First-principles data

Crystal; Space group; Case; Theory; Remark; Result
trigonal MoReSn2Se8; P3m1; -; rev-vdW-DF2; -; electronic density of states near the Fermi level (within about 0.4 eV) 0.427 states/eV per atom
TiTa2NbAl12; Pmmm; -; GGA-PBE; -; electronic density of states near the Fermi level (within about 0.4 eV) 0.247 states/eV per atom
Tl4AgInH8; Cmmm; -; GGA-PBEsol; -; electronic density of states near the Fermi level (within about 0.4 eV) 0.209 states/eV per atom
monoclinic Co4Ge7Si; C2; +1.5% uniaxial strain along [100], other dimensions held; GGA-PBE; -; "electronic density of states near the Fermi level (within about 0.4 eV) 0.436 states/eV per atom; energy difference ΔE with respect to the unstrained lattice 2.005 meV/atom; uniaxial stress (tension positive) 3.250 GPa"
Hf2TiNiSi8; Pm; +3% biaxial strain in the (001) plane; GGA-PBE; -; electronic density of states near the Fermi level (within about 0.4 eV) 0.307 states/eV per atom
orthorhombic Hf3Ti5Si8; Pmm2; at 10 GPa; LDA; -; electronic density of states near the Fermi level (within about 0.4 eV) 0.486 states/eV per atom
trigonal InB5N5P; P3m1; -; r²SCAN+D3(BJ); -; electronic density of states near the Fermi level (within about 0.4 eV) 0.217 states/eV per atom
ZrRuP; Pnma; -1% uniaxial strain along [001]; GGA-PBE; -; electronic density of states near the Fermi level (within about 0.4 eV) 0.540 states/eV per atom
monoclinic La2Mn3Ir3Ge4; P2/m; +0.75% biaxial strain in the (001) plane; r²SCAN; -; "electronic density of states near the Fermi level (within about 0.4 eV) 0.540 states/eV per atom; DOS spin polarization near E_F -13.55 %; largest on-site spin moment 3.225 μ_B"
hexagonal TaVCN; P-6; -; r²SCAN; -; electronic density of states near the Fermi level (within about 0.4 eV) 0.376 states/eV per atom
trigonal HfTi4Se10; P-3m1; +2.4% biaxial strain in the (0001) plane; SCAN; -; electronic density of states near the Fermi level (within about 0.4 eV) 0.212 states/eV per atom
PbGe5C2; P3m1; at 1.5 GPa; r²SCAN; -; electronic density of states near the Fermi level (within about 0.4 eV) 0.169 states/eV per atom
orthorhombic HfZrTi2Si8; C222; +3.6% shear strain between [100] and [001]; GGA-PBE; -; "electronic density of states near the Fermi level (within about 0.4 eV) 0.353 states/eV per atom; energy difference ΔE with respect to the unstrained lattice 6.155 meV/atom; shear stress τ 3.580 GPa"
Ta2Nb2VMoN6; P-6; -; r²SCAN; -; electronic density of states near the Fermi level (within about 0.4 eV) 0.333 states/eV per atom
FePt2Mn; Pmmm; -3% uniaxial strain along [010]; GGA-PBEsol; -; "electronic density of states near the Fermi level (within about 0.4 eV) 0.677 states/eV per atom; largest on-site spin moment 3.403 μ_B; uniaxial stress (tension positive) -5.578 GPa"
monoclinic TaNb5As3P3; Cm; +2.4% shear strain between [010] and [001]; GGA-PBEsol; -; "electronic density of states near the Fermi level (within about 0.4 eV) 0.267 states/eV per atom; energy difference ΔE with respect to the unstrained lattice 5.647 meV/atom; shear stress τ 4.621 GPa"
Zr3Al3C5; P63/mmc; -1.5% uniaxial strain along [1-100]; revPBE; -; electronic density of states near the Fermi level (within about 0.4 eV) 0.094 states/eV per atom
orthorhombic HfTi3Se5O3; Pmm2; -; GGA-PBEsol; -; electronic density of states near the Fermi level (within about 0.4 eV) 0.270 states/eV per atom
monoclinic NbWO4; P2_1/c; at 2 GPa; GGA-PBEsol; -; electronic density of states near the Fermi level (within about 0.4 eV) 0.921 states/eV per atom
monoclinic Si8C5Ge3; Pm; at 20 GPa; r²SCAN; -; electronic density of states near the Fermi level (within about 0.4 eV) 0.158 states/eV per atom
trigonal HfV3Nb2N6; P3m1; -; r²SCAN+SOC; -; electronic density of states near the Fermi level (within about 0.4 eV) 0.621 states/eV per atom
PtPdGeSi; Pm; -; GGA-PBE; -; electronic density of states near the Fermi level (within about 0.4 eV) 0.262 states/eV per atom
hexagonal Ti6AlSiC4; P-6m2; +1% uniaxial strain along [1-100]; GGA-PBE; -; "electronic density of states near the Fermi level (within about 0.4 eV) 0.324 states/eV per atom; energy difference ΔE with respect to the unstrained lattice 1.167 meV/atom; uniaxial stress (tension positive) 3.156 GPa"
trigonal SnSiGe2; P31m; +3% biaxial strain in the (0001) plane; GGA-PBEsol; -; "electronic density of states near the Fermi level (within about 0.4 eV) 0.112 states/eV per atom; energy difference ΔE with respect to the unstrained lattice 18.87 meV/atom; average in-plane stress (tensile positive) 3.997 GPa"
monoclinic W2MoReTe8; Pm; -0.8% uniaxial strain along [100]; GGA-PBE; -; electronic density of states near the Fermi level (within about 0.4 eV) 0.353 states/eV per atom
trigonal ZrMoN2; P3m1; -; r²SCAN; -; electronic density of states near the Fermi level (within about 0.4 eV) 0.406 states/eV per atom
monoclinic Mn3NiSb3As5; Pm; -; r²SCAN; not the ground state; "electronic density of states near the Fermi level (within about 0.4 eV) 0.449 states/eV per atom; DOS spin polarization near E_F -30.28 %; largest on-site spin moment 2.457 μ_B"
ferric orthophosphate-II; -; +2% biaxial strain in the (001) plane; GGA-PBEsol; doubtful: the average over energy may be far from the value at the Fermi level itself, and can even change the other way; "electronic density of states near the Fermi level (within about 0.4 eV) 0.240 states/eV per atom; DOS spin polarization near E_F -11.54 %"
trigonal In6Sb5N; P31m; -1.2% biaxial strain in the (0001) plane; SCAN; -; electronic density of states near the Fermi level (within about 0.4 eV) 0.086 states/eV per atom
NbWMo2S8; Pmm2; +1.5% shear strain between [100] and [001]; rev-vdW-DF2; -; "electronic density of states near the Fermi level (within about 0.4 eV) 0.301 states/eV per atom; energy difference ΔE with respect to the unstrained lattice 0.989 meV/atom; shear stress τ 1.182 GPa"
Ti4Si3Ge; Pmmm; -; GGA-PBEsol; -; electronic density of states near the Fermi level (within about 0.4 eV) 0.632 states/eV per atom
hexagonal Mg14AlSb; P-6m2; -1.2% biaxial strain in the (10-10) plane; GGA-PBE; -; "electronic density of states near the Fermi level (within about 0.4 eV) 0.394 states/eV per atom; average in-plane stress (tensile positive) -0.840 GPa"